Calculated properties

zinc-blende AsGa (F-43m), Si(As)-V(As) associate, overall spin moment 0 μB when the defect charge is 0, 1 μB when it is -1
functional: DFT-r2SCAN
remark: one charge is never the lowest (negative U); other motions may carry the capture; such barriers missed their lab check, and real ones can be far lower
Marcus-theory energy barrier to hole capture, initial charge -1: 0.11 eV

monoclinic HfO2 (P21/c), F(O)-Sc(Hf) associate, charge +1, spin 1/2, on the O site with 3 Hf at a mean 2.08 Å, about C1 symmetry, nucleus: O with 3 Hf at 2.05 to 2.12 Å, 2.72 Å from the atom with the most spin
functional: DD-PBE0 on HSE06 geometries
¹⁷O Fermi contact term: -4.12 MHz
¹⁷O anisotropic hfi parameter (A∥ − a)/2: -7.29 MHz
nuclear quadrupole coupling constant of ¹⁷O: 0.69 MHz
site spin magnetisation (Voronoi-cell integration): 0.041 electrons

reaction Ni(Me-amd)2(g) + 8 N2O(g) → Ni(s) + 4 CO2(g) + 4 HCN(g) + 7 H2(g) + 8 N2(g), Me-amd: N,N'-dimethylacetamidinate
functional: r2SCAN+rVV10//rev-vdW-DF2
remark: this method missed its lab check, putting depositions too far uphill
ΔE_rxn (electronic): -11.23 eV
ΔrG at 200 °C, pi = 1 bar for every gas: -22.46 eV
ΔrG at 300 °C, pi = 1 bar for every gas: -24.37 eV
ΔrG at 400 °C, pi = 1 bar for every gas: -26.31 eV

trigonal CTa2 (P-3m1), Na(Ta) defect
functional: DFT-r2SCAN
remark: not checked against measurements
solution energy of Na relative to bulk Na and bulk Ta: 4.54 eV

gas-phase dissociative ionization e⁻ + Sn(OMe)4 → Sn(OMe)3 + OCH3⁺ (rearranged) + 2 e⁻
functional: CCSD(T)//ωB97X-D3(BJ)
remark: not checked against measurements
Eth (thermochemical, 0 K): 10.41 eV

HfSi(210) surface reaction CH3NH* → CH3N* + H* (Si-terminated slab, cell edges b < c < a)
functional: r2SCAN+rVV10//rev-vdW-DF2
remark: the same calculation in rev-vdW-DF2 missed its lab check
activation energy from the adsorbed reactant: 0.85 eV

amorphous In-Ga-Zn oxide (In:Ga:Zn = 1:1:4), In atom (bonded to 4 O and 1 H; to 5 O without the defect; 1.92 Å from the defect) at an O vacancy holding two H (charge +2; as one H on metal and a hydroxyl; the missing O was bonded to 2 In and 2 Zn; nearest metals In at 1.9 Å, Zn at 2.1 Å, Zn at 2.2 Å, Ga at 3.1 Å and In at 3.2 Å)
functional: LAK on r2SCAN geometries
remark: such values missed their lab check, which had only other elements; a learned potential made the glass; the sign means little, as η is near 1
C_Q (e²qQ/h) of ¹¹⁵In: 184 MHz

third transition state in the aqueous cleavage of the Ge-O bond of Ge(GeH3)(OH)2-OGeH3 (a cluster model of germanium's native oxide) by H2O2 (keeping its O-O bond), 3 further explicit waters, etchant at 1 mol/L, associative path; at this point: Ge-O breaks
functional: B3LYP-D4/C-PCM
Ge–O_LG distance (LG: leaving group): 2.658 Å
modulus of the imaginary frequency ωi: 63 cm-1

pristine wurtzite ZnO(10-10), Ti atom (in C9H21O3Ti; bonded to 3 O, and to 2 O and Zn of the surface) of the adsorbed product of the step Ti(OiPr)4 → Ti(OiPr)3* + OiPr*, coverage 0.75 × 10¹⁴ cm⁻²
functional: r2SCAN ΔSCF on r2SCAN+rVV10 geometries
remark: not checked against measurements; the product may have lower forms; less sure, as electrons probably drifted into a level that the hole pulls down; less sure for a transition metal in a compound
core-level Ti 2p3/2 binding-energy shift (relative to Ti bonded to 4 O in gaseous Ti(OiPr)4): 0.59 eV
final-state (screening) part of the Ti 2p3/2 shift (relative to Ti bonded to 4 O in gaseous Ti(OiPr)4): -1.68 eV

interstitial H in amorphous In-Ga-Zn oxide (In:Ga:Zn = 2:3:1), 174-atom sample no. 6
functional: HISS + transition-state theory with r2SCAN prefactors
remark: a learned potential made the glass; the activation energy is too high, to judge by measurements
lg(D / cm² s⁻¹) at 100 °C for q = +1: -20.1
lg(D / cm² s⁻¹) at 200 °C for q = +1: -16.3
lg(D / cm² s⁻¹) at 300 °C for q = +1: -13.8
lg(D / cm² s⁻¹) at 400 °C for q = +1: -12.0

Rh(111) (clean), band of the umbrella of CH3 bonded to two Rh (one mode per cell) at the reacting site after the step OMe* → O* + CH3* (earlier: OMe is adsorbed alone), in-plane cell area of 1.0 nm²
functional: rev-vdW-DF2
remark: not checked against measurements; the product may have lower forms
IIR per cell (E ⊥ surface): 2.8 km/mol

(La, Al) co-substituted perovskite BaTiO3 (4 La on Ba sites and 4 Al on Ti sites per 8 formula units), monoclinic Cc, single special quasirandom structure at zero stress, pseudocubic axes a ≤ b ≤ c
functional: r2SCAN+rVV10
remark: this method missed its lab check
frequency of the soft mode polarized along a: 165 cm-1
frequency of the soft mode polarized along b: 165 cm-1
soft TO mode frequency for E ∥ c: 68 cm-1
ratio of the soft-mode dielectric strength to the ionic permittivity along a: 0.16
ratio of the soft-mode dielectric strength to the ionic permittivity along b: 0.16
fraction of the c-axis ionic permittivity due to the soft mode: 0.29

bare Si(100)-p(2×2) surface with asymmetric dimers, one impact of a neutral 50 eV Ne atom, normal impact, in-plane distance from the aim point 1.79 Å for outermost-layer Si and 0.84 Å for Si at depth 1.4 Å, sample at 0 K, depths referenced to the topmost host atom, negative outward
functional: r2SCAN molecular dynamics
remark: one trajectory, not a mean
projectile kinetic energy Ek at time 0.6 fs: 49.98 eV
projectile kinetic energy Ek at time 3.6 fs: 49.84 eV
projectile kinetic energy Ek at time 6.6 fs: 49.29 eV
projectile kinetic energy Ek at time 9.6 fs: 47.79 eV
projectile kinetic energy Ek at time 12.6 fs: 44.78 eV
projectile kinetic energy Ek at time 15.8 fs: 38.72 eV

(110)-oriented germanium in which every top surface atom carries one H atom, etch step (*Ge)(*GeH)2GeF + HF(g) → (*GeH)2GeF2 + *GeH (HF breaking the Ge-Ge back bond), simulation cell of 1.36 nm²
functional: RPBE//r2SCAN+rVV10
remark: r2SCAN+rVV10 missed its lab check on barriers
E_act (adsorbed reactants → TS): 1.74 eV
barrier height relative to the separated reactants: 1.56 eV
Ea,rev: 1.41 eV

Ag_Ru substitutional defect in amorphous Ru50Zr50, average over sites
functional: DFT-r2SCAN
remark: this method missed its lab check; a learned potential made the glass; sites were chosen for an easy hop of the host's atom
Ea(vacancy hop) − Ea(Ru self-hop), from barrier difference minus vacancy binding: -0.29 eV

zinc-blende InP (F-43m), O(P)-H(i) associate, charge +1, spin 1/2, about C3v symmetry, nucleus: P with 4 In at 2.54 to 2.56 Å, 3.98 Å from the atom with the most spin, mean of 3 alike
functional: DFT-HSE06
remark: this charge is never the stable one; the isotropic part lacks core polarization
³¹P isotropic hyperfine interaction a_iso: 62.8 MHz
anisotropic part of the ³¹P hyperfine tensor, (A∥ − a_iso)/2: 17.7 MHz